Calculations on the Hf-Ir-Pd compound Hf₄IrPd in P4/mcc with r²SCAN yield a lattice parameter a of 6.498 angstrom and a c of 5.568 angstrom. Calculations on neutral antisite Mo on the Ti sublattice in Ti-Mo compound TiMo₇ in P4/mmm (32-site supercell, μ_Ti at the Ti-rich limit) with PET-MAD-S 1.6 (machine-learned potential) yield a ΔE_f of 0.72 eV. With MACE-MPA-0 (machine-learned potential), we obtain for substitutional Te on the S site (site 1 of 3) in Ag₃AsS₄ in Pmn2₁ (sublattice concentration 1/16) a substitutional energy of 0.34 eV. With r²SCAN, we obtain for substitutional As on the Te site (site 3 of 4) in MgZn₆S₃Te₄ in Cm (sublattice concentration 1/12) (remark: doubtful) a substitutional energy of 1.21 eV. Calculations on S substituting for Cl in Tl3ClBr2 in C2/m (1 in 5) with HSE (remark: doubtful: this method may have relaxed the cell to another structure than the given one) yield a calculated widest gap in the density of states around E_F of 2.429 eV. With r2SCAN+rVV10, we obtain for substitutional W on the Ta site (next to 12 Co and 4 Ta) in Ti-Ta-Co compound TiTa₃Co₈ in P4̄m2 (sublattice concentration 1/6) an average DOS within approximately ±0.4 eV of the Fermi level of 1.065 states/eV per atom, a spin polarization ratio near the Fermi energy of -5.89 %, a total magnetic moment per cell of 23.44 Bohr magnetons and a maximum atom-resolved spin moment of 1.541 Bohr magnetons. With MS-B86bl, we obtain for substitutional Si on the Ge site in titanium germanide (Ti₃Ge) in I4/mmm (sublattice concentration 1/9) an average DOS within approximately ±0.4 eV of the Fermi level of 1.048 states/eV per atom. With r2SCAN+SOC, we obtain for substitutional Hg on the Zn site in barium calcium zinc sulfide (BaCaZnS₃) in Cmcm (sublattice concentration 1/6) a substitutional energy of 1.49 eV. With HSE12s, we obtain for the (110) facet of lithium calcium iodide (Li₂CaI₄) in C2/m (17.3 Å thick) a calculated smallest direct gap of 4.960 eV. With HISS+SOC, we obtain for the (010) facet of Y-Ir-Ni compound Y₂IrNi in P2₁/m (6.1 Å thick) (remark: doubtful: it includes the strain energy of another functional's geometry) a surface formation energy of 1.47 J/m2. Calculations on a neutral Zn vacancy defect in a sheet of lead zinc telluride (PbZnTe₂) (36-atom host supercell) with PBEsol+D3 yield a maximum atom-resolved spin moment of 0.000 Bohr magnetons. With GGA-PBEsol, we obtain for the Zr-Bi compound Zr₈Bi in I4/mmm a C33 of 111.6 GPa, a C44 of 66.18 GPa, a polycrystalline Poisson's ratio ν (Hill average) of 0.351, a longitudinal wave velocity of the polycrystalline aggregate of 4.287 km s⁻¹, an aggregate shear-wave velocity V_S of 2.054 km s⁻¹ and a θ_D^el of 244.1 K. With GGA-PBEsol, we obtain for the (110) facet of Mn-Co compound Mn₃Co in Fm3̄m (7.9 Å thick) (remark: doubtful) a work function Φ of 4.95 eV. Calculations on HfSi₃O₈ in Immm with r²SCAN yield a hole effective mass m_h* harmonically averaged over directions of 1.554 m0. With BEEF-vdW, we obtain for the (101) facet of tantalum cobalt phosphide (Ta₄CoP) in P4/mcc (5.7 Å thick) (remark: doubtful: it includes the strain energy of another functional's geometry) a surface formation energy of 2.64 J/m2. Calculations on the (100) surface of Y8IrZn2 in C2/m (8.4 Å film) with vdW-DF yield an average DOS within approximately ±0.2 eV of the Fermi level of 1.245 states/eV per atom. Calculations on Ti₆C₃N₂ in C2/m with GGA-PBEsol yield a mean atomic volume of 10.6 Å3/atom. Calculations on chromium molybdenum germanide (Cr₅MoGe₂) in P4̄m2 with GGA-PBEsol yield a heat of formation of -0.14 eV atom⁻¹. Calculations on a 2D sheet of W₂SnS₄Se₂ in Cm (1L) with DFT-LDA (remark: doubtful) yield a VBM depth below vacuum of 5.69 eV. Calculations on the (110) facet of ordered TiIn₀.₈Ga₀.₂ in P4/mmm (6.2 Å thick) with r²SCAN yield an average distance from each atom to its closest neighbor of 2.872 angstrom, a vertical distance between the film's topmost and bottommost nuclei of 4.532 angstrom and a closest atom–atom distance of 2.689 angstrom. Calculations on MgZnIn4Si2N8 in Amm2 with r²SCAN yield an electron effective mass m* of 0.19 m0. With GGA-PBEsol, we obtain for the (010) facet of yttrium zirconium oxide (Y₂Zr₂O₇) in C2/m (9.4 Å thick) a VBM depth below vacuum of 5.85 eV. With GAM, we obtain for substitutional Ti on the Al site (site 3 of 3) in Mo-Al compound MoAl₅ in P6₃22 (sublattice concentration 1/30) a substitutional energy of 0.00 eV. With mBEEF, we obtain for a 2D sheet of rhombohedral CrCl₃ (1L) an electron affinity of 5.10 eV.